Calculated properties

[LDA] TaRe2S5Se (#156) (remark: doubtful): formation energy per atom = -0.67 eV atom⁻¹
[HSE] NbV2N (#12) (remark: doubtful: it includes the strain energy of another functional's geometry): formation energy per atom = -0.85 eV atom⁻¹
[HSE] ZrPdSn (#186): formation energy per atom = -0.91 eV atom⁻¹
[GGA-PBEsol] InAl3N2As2 (Cm): formation energy per atom = -0.41 eV atom⁻¹
[SevenNet-0 (machine-learned potential)] KLiPdF6 (#149): formation energy per atom = -2.07 eV atom⁻¹
[HSE] InSbO2 (#166): formation energy per atom = -1.14 eV atom⁻¹
[rVV10] MgBe4S2Se3 (#44): formation energy per atom = -0.97 eV atom⁻¹
[r2SCAN+rVV10] MoIr2Cu (P4/mmm): formation energy per atom = -0.12 eV atom⁻¹
[PET-MAD-S 1.6 (machine-learned potential)] W2Ag2CuAl3 (P4mm): formation energy per atom = 0.26 eV atom⁻¹
[SCAN+rVV10] K2Li2TiS4 (#21): formation energy per atom = -1.62 eV atom⁻¹
[SevenNet-0 (machine-learned potential)] LuWN3 (#161): formation energy per atom = -1.03 eV atom⁻¹
[r²SCAN] Ga4NP2Sb (#115): formation energy per atom = -0.22 eV atom⁻¹
[SevenNet-0 (machine-learned potential)] MgHfAu2 (#225): formation energy per atom = -0.56 eV atom⁻¹
[MACE-MPA-0 (machine-learned potential)] KNaTl2Cl4 (#10): formation energy per atom = -1.54 eV atom⁻¹
[LDA] Zn2CdS2Se (Cmc21): formation energy per atom = -0.75 eV atom⁻¹
[HSE] MoGeP (#129): formation energy per atom = -0.07 eV atom⁻¹
[r²SCAN] NaSnAs (P3m1): formation energy per atom = -0.41 eV atom⁻¹
[r2SCAN+SOC] Pt2In2B (#71) (remark: doubtful: it includes the strain energy of another functional's geometry): formation energy per atom = -0.22 eV atom⁻¹
[RPA@r2SCAN] RbLi2Sb (#166): formation energy per atom = -0.68 eV atom⁻¹
[LAK] Cd2Hg2SSe2Te (C2) (remark: doubtful: it includes the strain energy of another functional's geometry): formation energy per atom = -0.40 eV atom⁻¹
[GGA-PBEsol] VNbC2 (#187): formation energy per atom = -0.34 eV atom⁻¹
[PET-OMAD-S (machine-learned potential)] VMoSi2 (Pmm2): formation energy per atom = -0.35 eV atom⁻¹
[SevenNet-0 (machine-learned potential)] CoNiCuAl3 (#156): formation energy per atom = -0.50 eV atom⁻¹
[r²SCAN] Cs2AlCl5 (#107): formation energy per atom = -2.11 eV atom⁻¹